DFT results

Calculations on hexagonal calcium palladium platinum boride CaPd₃PtB (space group P6/mmm) with DFT (r2SCAN) yield a reflectance (450 nm) of 50 %, a reflectance (550 nm) of 53 %, a reflectance (633 nm) of 54 % and a reflectance (650 nm) of 54 %.